Simulation summary

rVV10 predicts that HfZrNbTe₆ (P3m1) (+0.8% biaxial strain in the (0001) plane) has a lowest ω_opt(Γ) (< 0 if imaginary) of 20.38 cm^-1.

LDA predicts that ScTiNi₄Al₂ (P4/mmm) has a lowest ω_opt(Γ) (< 0 if imaginary) of 116.3 cm^-1.

r2SCAN gives BaNa₂SnS₂Se₂ (C2) a lowest ω_opt(Γ) (< 0 if imaginary) of 59.84 cm^-1.

PET-OMat-S (machine-learned potential) predicts that SrHfO₃ (strontium hafnate) (Imma) has a lowest ω_opt(Γ) (< 0 if imaginary) of 58.94 cm^-1.

PBEsol gives GaTaSe₄ (P2/c) a lowest ω_opt(Γ) (< 0 if imaginary) of -38.31 cm^-1.

PET-OMAD-S (machine-learned potential) gives BaPdZnIn (R3m) (on the lattice of BaAuZnIn) a lowest ω_opt(Γ) (< 0 if imaginary) of 53.70 cm^-1.

HSE06 gives CoRh (Amm2) (remark: doubtful: the run may have ended in a false, metastable or unconverged electronic or spin state) a lowest ω_opt(Γ) (< 0 if imaginary) of -410.3 cm^-1.

PBEsol predicts that L21 FeCo₂Ge (+2.4% uniaxial strain along [110]) has a lowest ω_opt(Γ) (< 0 if imaginary) of 175.7 cm^-1.

HSE06 gives Ag2Cu3Al2 (C2/m) a lowest ω_opt(Γ) (< 0 if imaginary) of 71.07 cm^-1.

vdW-DF2 predicts that WOCl₄ (tungsten oxytetrachloride) (I4) has a lowest ω_opt(Γ) (< 0 if imaginary) of 73.15 cm^-1.

r2SCAN+D3(BJ) gives Sn₂SSeTe₂ (Pm) a lowest ω_opt(Γ) (< 0 if imaginary) of 51.98 cm^-1.

PET-OMat-S (machine-learned potential) predicts that InCdAs2 (P2/m) has a lowest ω_opt(Γ) (< 0 if imaginary) of 57.74 cm^-1.

MACE-MPA-0 (machine-learned potential) gives AlB2-type zirconium diboride (+1% biaxial strain in the (10-10) plane, other dimensions held) a lowest ω_opt(Γ) (< 0 if imaginary) of 393.9 cm^-1.

PBEsol predicts that Y6TeO12 (R-3) has a lowest ω_opt(Γ) (< 0 if imaginary) of 117.3 cm^-1.

SevenNet-l3i5 (machine-learned potential) gives YFe₂SiP (I4mm) a lowest ω_opt(Γ) (< 0 if imaginary) of 152.2 cm^-1.

rVV10 predicts that HfTe₂ (hafnium ditelluride) (P6₃mc) has a lowest ω_opt(Γ) (< 0 if imaginary) of 16.58 cm^-1.

r2SCAN predicts that LiZnAsO₄ (I4̄) has a lowest ω_opt(Γ) (< 0 if imaginary) of 165.6 cm^-1.

HSE06 gives BeMg3Se4 (I-42m) a lowest ω_opt(Γ) (< 0 if imaginary) of 90.47 cm^-1.

HSE06 predicts that Sc₂CuAuC (P4/mmm) (at 4 GPa) has a lowest ω_opt(Γ) (< 0 if imaginary) of 70.36 cm^-1.

MACE-MPA-0 (machine-learned potential) predicts that Sr₂FeAuO₆ (R3̄) (remark: not the ground state) has a lowest ω_opt(Γ) (< 0 if imaginary) of 36.28 cm^-1.

LDA gives HfIr₂Zn (P4/mmm) a lowest ω_opt(Γ) (< 0 if imaginary) of 128.7 cm^-1.

PBEsol gives CsCl-type LiPd (Pm3̄m) (+3% biaxial strain in the (111) plane, other dimensions held) a lowest ω_opt(Γ) (< 0 if imaginary) of 350.3 cm^-1.

PBEsol predicts that Sr₃PbSe₄ (Pmmm) has a lowest ω_opt(Γ) (< 0 if imaginary) of 45.22 cm^-1.

r2SCAN gives YLuV2Se8 (I-4) (+1.5% biaxial strain in the (001) plane, other dimensions held) a lowest ω_opt(Γ) (< 0 if imaginary) of 48.52 cm^-1.